| compound | space group | case | theory | remark | result |
|---|---|---|---|---|---|
| SrBiO2Cl | P21/m | - | r²SCAN | - | directionally averaged hole effective mass (harmonic mean) 1.667 m₀ |
| Cd5SSe3Te | R3m | - | r²SCAN | - | directionally averaged hole effective mass (harmonic mean) 0.280 m₀ |
| KBiSe2 | #160 | - | BLYP | - | directionally averaged hole effective mass (harmonic mean) 1.354 m₀ |
| InAl2P2As | P63mc | - | MGGAC | - | directionally averaged hole effective mass (harmonic mean) 0.381 m₀ |
| Cs4Se2TeS3 | #1 | - | r²SCAN | doubtful | directionally averaged hole effective mass (harmonic mean) 2.659 m₀ |
| La3MnInS7 | #173 | - | r²SCAN | not the ground state | directionally averaged hole effective mass (harmonic mean) 3.110 m₀; G_VRH 28.12 GPa; E_VRH 71.86 GPa; elastic constant C11 97.85 GPa; elastic constant C12 31.47 GPa; elastic constant C13 40.33 GPa |
| SnTeS4 | #31 | two-dimensional crystal, thickness of 2 layers | TASK | - | directionally averaged hole effective mass (harmonic mean) 0.596 m₀ |
| AgLiCdSiSe4 | I-4 | - | MGGAC | - | directionally averaged hole effective mass (harmonic mean) 1.058 m₀; median energy of optical excitations 6.546 eV |
| BaPbTi2O6 | #25 | - | r²SCAN | - | directionally averaged hole effective mass (harmonic mean) 0.642 m₀ |
| ThOHCl | #166 | two-dimensional crystal, thickness of 2 layers | r²SCAN | - | directionally averaged hole effective mass (harmonic mean) 4.371 m₀ |
| Lu3ScC3 | #9 | - | HSE | - | directionally averaged hole effective mass (harmonic mean) 0.231 m₀; G_VRH 52.35 GPa; E_VRH 134.1 GPa; ΔE_mix vs. I-43d Sc4C3 and I-43d Lu4C3 12.24 meV per atom; νH 0.281; longitudinal sound velocity vl (polycrystalline) 4.277 km s⁻¹ |
| RbAgI2 | #119 | - | TM | - | directionally averaged hole effective mass (harmonic mean) 0.735 m₀ |
| Sr5Sb4O15 | P-3m1 | - | r²SCAN | doubtful: the gap is so narrow that the bands may be inverted | directionally averaged hole effective mass (harmonic mean) 1.518 m₀ |
| BaSr2Te3 | #15 | - | GAM | - | directionally averaged hole effective mass (harmonic mean) 0.398 m₀ |
| Zr2Pt2GaBi | #122 | - | r²SCAN | - | directionally averaged hole effective mass (harmonic mean) 0.452 m₀ |
| SrLaAsS | R3m | - | SCAN+rVV10 | - | directionally averaged hole effective mass (harmonic mean) 0.605 m₀ |